Calculated properties

Crystal, Symmetry, Method, Result
Hf₄AlSnN₂, P6̄m2, DFT (r2SCAN), absorption of a small sphere in water (400 to 700 nm) 13 μm²/μm³; absorption of a small sphere in water (700 to 1350 nm) 5.7 μm²/μm³
C15H20BrNO3, P21, r2SCAN+rVV10 shifted to the HSE06 gap, refractive index at 589 nm (at 11° from c) 1.59; refractive index at 589 nm (along b) 1.72; refractive index at 589 nm (at 29° from a) 1.82
Na₄PbGe₂S₆, C2, r2SCAN shifted to the HSE06 gap, onset of direct absorption at 1 per μm 2.89 eV; computed onset above band gap 0.09 eV; onset of direct absorption at 10 per μm 3.49 eV; direct absorption at 589 nm 0.00 per μm; efficiency of an ideal solar cell 0.5 μm thick by direct absorption 5.6 %
C₁₇H₂₀O₂, P1̄, r2SCAN+rVV10, mean Bader charge (C) 0.12 e; mean Bader charge (H) 0.02 e; mean Bader charge (O) -1.19 e
Ru₂FeGa, Fm3̄m, DFT (r2SCAN), bulk modulus 236 GPa
Sr₄BiSe₂, Cmcm, r2SCAN+rVV10, energy above hull 66 meV/atom; cohesive energy 3.96 eV/atom; density 4.83 g/cm³; formation energy with spin-orbit coupling -1.708 eV/atom
Ti₃Mn₂Ru, P4/mmm, DFT (r2SCAN), states at the Fermi level per eV per atom of its element (Ti 3d) 0.45; states at the Fermi level per eV per atom of its element (Mn 3d) 0.79; states at the Fermi level per eV per atom of its element (Ru 4d) 0.16
Rb2PbCd2Te4, C2/m, r2SCAN+rVV10 shifted to the HSE06 gap, computed onset above band gap 0.55 eV; onset of direct absorption at 10 per μm 2.92 eV; direct absorption at 589 nm 0.051 per μm; efficiency of an ideal solar cell 0.5 μm thick by direct absorption 11.7 %
Rb₂NaAmBr₆, Fm3̄m, r2SCAN+rVV10 shifted to the HSE06 gap, refractive index at long wavelengths 1.69; electronic permittivity 2.87; refractive index at 589 nm 1.73; onset of direct absorption at 1 per μm 2.67 eV; computed onset above band gap 0.12 eV; onset of direct absorption at 10 per μm 6.20 eV
Ni₂FeGeO₆, P1, r2SCAN+U, nearest neighbours (Ge–O) 1.83 Å; nearest neighbours (Ni–O) 1.91 Å; nearest neighbours (Fe–O) 1.92 Å
Ra₃Gd₂MoO₉, P3̄m1, DFT (r2SCAN), computed least direct gap 2.04 eV; computed band gap with spin-orbit coupling 1.97 eV
La₂Pd₂Al, C2/c, DFT (r2SCAN), unscreened plasma energy of free electrons 2.70 eV; least unscreened plasma energy over polarisations 2.57 eV; lowest plasmon 11.68 eV; plasmonic quality −ε1/ε2 at 633 nm 0.50; sunlight absorbed by an opaque piece 40 %; daylight through a 10 nm film 32 %
Ra₂EuMoO₆, Fm3̄m, hybrid DFT (HSE06), computed gap of one spin 3.79 eV
Np₂TcIr₃P₄, P4̄m2, DFT (r2SCAN), states at Fermi level with spin-orbit coupling 0.42 per eV per atom
Hg2PdF8, C2/m, hybrid DFT (HSE06), computed band gap 3.26 eV
C32H32N2, P-1, r2SCAN+rVV10, field gradient Vzz (N) -11.4 ×10²¹ V/m²; field gradient's asymmetry (N) 0.05; quadrupole coupling size (N) 5.63 MHz; highest NQR line (N) 4.30 MHz